Calculations on Mg$_{2}$HgCdTe$_{4}$ (magnesium mercury cadmium telluride) (I$\bar{4}$2m) with DD-r²SCANH with spin-orbit coupling yield a bandgap difference (lowest direct − fundamental, DD-r2SCANH) of 0.00 eV.
Calculations on Ba3Ti3O6(BO3)2 (P-62m) with DD-r²SCANH with spin-orbit coupling yield a bandgap difference (lowest direct − fundamental, DD-r2SCANH) of 0.44 eV.
Calculations on Sr$_{2}$Ga$_{2}$GeO$_{7}$ (P2$_{1}$) with DD-r²SCANH with spin-orbit coupling yield a bandgap difference (lowest direct − fundamental, DD-r2SCANH) of 0.11 eV.
With DD-r²SCANH with spin-orbit coupling, we obtain for zinc-blende magnesium selenide (F$\bar{4}$3m) a bandgap difference (lowest direct − fundamental, DD-r2SCANH) of 0.00 eV.
With DD-r²SCANH, we obtain for NiAs-type magnesium sulfide (P6$_{3}$/mmc) a bandgap difference (lowest direct − fundamental, DD-r2SCANH) of 0.36 eV.
With DD-r²SCANH, we obtain for Al$_{4}$SiO$_{7}$ (Pmn2$_{1}$) a bandgap difference (lowest direct − fundamental, DD-r2SCANH) of 0.32 eV.
Calculations on Na2CuP (Cmcm) with DD-r²SCANH with spin-orbit coupling yield a bandgap difference (lowest direct − fundamental, DD-r2SCANH) of 0.20 eV.
With DD-r²SCANH with spin-orbit coupling, we obtain for Hf3SnO8 (P2) a bandgap difference (lowest direct − fundamental, DD-r2SCANH) of 0.11 eV.
With DD-r²SCANH with spin-orbit coupling, we obtain for TiSn3O8 (Immm) a bandgap difference (lowest direct − fundamental, DD-r2SCANH) of 0.03 eV.
Calculations on KAg$_{2}$AsO$_{4}$ (I$\bar{4}$2m) with DD-r²SCANH with spin-orbit coupling yield a bandgap difference (lowest direct − fundamental, DD-r2SCANH) of 0.95 eV.
Calculations on Mg$_{2}$HgTe$_{3}$ (magnesium mercury telluride) (Imm2) with DD-r²SCANH with spin-orbit coupling yield a bandgap difference (lowest direct − fundamental, DD-r2SCANH) of 0.00 eV.
Calculations on CaCu$_{2}$O$_{4}$ (calcium copper oxide) (I4$_{1}$/a) with DD-r²SCANH with spin-orbit coupling yield a bandgap difference (lowest direct − fundamental, DD-r2SCANH) of 0.04 eV.
With DD-r²SCANH, we obtain for Be3N2 (Ia-3) a bandgap difference (lowest direct − fundamental, DD-r2SCANH) of 0.00 eV.
With DD-r²SCANH, we obtain for zircon-type scandium vanadate a bandgap difference (lowest direct − fundamental, DD-r2SCANH) of 0.00 eV.
With DD-r²SCANH with spin-orbit coupling, we obtain for γ-tellurium dioxide a bandgap difference (lowest direct − fundamental, DD-r2SCANH) of 0.22 eV.
Calculations on Sb$_{4}$Te$_{3}$Se$_{3}$ (P2$_{1}$/m) with DD-r²SCANH with spin-orbit coupling yield a bandgap difference (lowest direct − fundamental, DD-r2SCANH) of 0.09 eV.
Calculations on Lu$_{4}$Zr$_{3}$O$_{12}$ (lutetium zirconium oxide) (P$\bar{1}$) with DD-r²SCANH with spin-orbit coupling yield a bandgap difference (lowest direct − fundamental, DD-r2SCANH) of 0.11 eV.
With DD-r²SCANH with spin-orbit coupling, we obtain for BaCa$_{2}$Y$_{6}$O$_{12}$ (barium calcium yttrium oxide) (P$\bar{6}$) a bandgap difference (lowest direct − fundamental, DD-r2SCANH) of 0.00 eV.
Calculations on BaCdSbF (P4/nmm) with DD-r²SCANH with spin-orbit coupling yield a bandgap difference (lowest direct − fundamental, DD-r2SCANH) of 0.00 eV.
With DD-r²SCANH with spin-orbit coupling, we obtain for Ca$_{3}$Ge$_{2}$P$_{4}$ (P2$_{1}$/c) a bandgap difference (lowest direct − fundamental, DD-r2SCANH) of 0.08 eV.
With DD-r²SCANH with spin-orbit coupling, we obtain for Zn$_{3}$BeTe$_{4}$ (zinc beryllium telluride) (I$\bar{4}$2m) a bandgap difference (lowest direct − fundamental, DD-r2SCANH) of 0.08 eV.
With DD-r²SCANH with spin-orbit coupling, we obtain for SrZrN$_{2}$ (strontium zirconium nitride) (P4/nmm) a bandgap difference (lowest direct − fundamental, DD-r2SCANH) of 0.00 eV.
Calculations on Nd$_{4}$O$_{4}$Se$_{3}$ (Amm2) with DD-r²SCANH (remark: 4f levels left out) yield a bandgap difference (lowest direct − fundamental, DD-r2SCANH) of 0.07 eV.
Calculations on ZnScGaO$_{4}$ (zinc scandium gallium oxide) (P2/m) with DD-r²SCANH with spin-orbit coupling yield a bandgap difference (lowest direct − fundamental, DD-r2SCANH) of 0.08 eV.